First-principles data

Crystal & Symmetry & Theory & Volume [Å³/atom] \\
\hline
trigonal K3Zn2NiF9 & No. 164 & r2SCAN+U & 13.1 \\